Calculated properties

TaW3S2Se6 (No. 156), neutral selenium monovacancy (V_Se) (site 2 of 6), 36-atom simulation cell / OFR2 (remark: doubtful: the average over energy may be far from the value at the Fermi level itself, and can even change the other way) / density of electronic states g(E) within roughly 0.4 eV on either side of the Fermi level 0.228 states/eV per atom
intermetallic Ni7Ag2 (No. 162), neutral nickel monovacancy (V_Ni) (next to 6 Ag and 6 Ni), 27-atom simulation cell / rVV10 / density of electronic states g(E) within roughly 0.4 eV on either side of the Fermi level 1.392 states/eV per atom / spin polarization around the Fermi energy -61.40 % / max. atomic spin moment m_s 0.641 Bohr magnetons
potassium hafnium tantalum oxide K2HfTaO6 (No. 225), neutral potassium monovacancy (V_K), 40-atom simulation cell / OFR2 / density of electronic states g(E) within roughly 0.4 eV on either side of the Fermi level 0.559 states/eV per atom
tantalum niobium tungsten carbide TaNb2W3C3 (No. 156) / r2SCAN meta-GGA / density of electronic states g(E) within roughly 0.4 eV on either side of the Fermi level 0.347 states/eV per atom
intermetallic AgCu8In3 (No. 8), neutral indium monovacancy (V_In) (next to 3 Ag, 12 Cu and 1 In), 36-atom simulation cell / r2SCAN meta-GGA / density of electronic states g(E) within roughly 0.4 eV on either side of the Fermi level 0.346 states/eV per atom
4H-NbSe2 (P-6m2), Hf substituting for Nb (site 3 of 3), 1 in 12 / HSE06+D3(BJ) / density of electronic states g(E) within roughly 0.4 eV on either side of the Fermi level 0.592 states/eV per atom
intermetallic RuRh2 (No. 139), neutral ruthenium monovacancy (V_Ru), 27-atom simulation cell / HSE06 hybrid DFT / density of electronic states g(E) within roughly 0.4 eV on either side of the Fermi level 0.821 states/eV per atom
yttrium platinum silicide Y2Pt5Si2 (No. 123), neutral yttrium monovacancy (V_Y) (12-fold site), 36-atom simulation cell / HSE06 hybrid DFT / density of electronic states g(E) within roughly 0.4 eV on either side of the Fermi level 0.338 states/eV per atom
ruthenium nickel indium silicide RuNi3InSi7 (No. 1), pair in the close arrangement / rev-vdW-DF2 / density of electronic states g(E) within roughly 0.4 eV on either side of the Fermi level 0.293 states/eV per atom
Ni3Ge (P63/mmc), neutral Ge-on-Ni antisite, 24-atom cell / r2SCAN meta-GGA / density of electronic states g(E) within roughly 0.4 eV on either side of the Fermi level 0.627 states/eV per atom
Mg5Ag6Al (C2/m) / r2SCAN meta-GGA / density of electronic states g(E) within roughly 0.4 eV on either side of the Fermi level 0.255 states/eV per atom
Pd8GaGe2 (Immm), Cd substituting for Pd (next to 2 Ga, 2 Ge and 7 Pd), 4.17% Cd / HSE06 hybrid DFT / density of electronic states g(E) within roughly 0.4 eV on either side of the Fermi level 0.238 states/eV per atom
cesium silver fluoride CsAgF3 (No. 12), copper-for-silver substitution (Cu_Ag), 1 out of 6 / HSE06 hybrid DFT (remark: doubtful: the cell isn't fully relaxed) / density of electronic states g(E) within roughly 0.4 eV on either side of the Fermi level 0.000 states/eV per atom / total spin magnetic moment of the cell 2 Bohr magnetons / max. atomic spin moment m_s 0.805 Bohr magnetons
cobalt aluminum germanide Co2AlGe (No. 123) / HSE06 hybrid DFT / density of electronic states g(E) within roughly 0.4 eV on either side of the Fermi level 0.237 states/eV per atom
titanium niobium tantalum carbide TiNb2TaC4 (No. 123), neutral carbon monovacancy (V_C) (next to 2 Nb, 2 Ta and 2 Ti), 32-atom simulation cell / GGA-PBEsol / density of electronic states g(E) within roughly 0.4 eV on either side of the Fermi level 0.332 states/eV per atom
Ti2NbCo6Pt3 (Pm), Cu substituting for Pt (next to 8 Co, 2 Nb and 2 Ti), 1 in 6 / r2SCAN meta-GGA / density of electronic states g(E) within roughly 0.4 eV on either side of the Fermi level 0.459 states/eV per atom / spin polarization around the Fermi energy -73.55 % / total spin magnetic moment of the cell 8.217 Bohr magnetons / max. atomic spin moment m_s 1.392 Bohr magnetons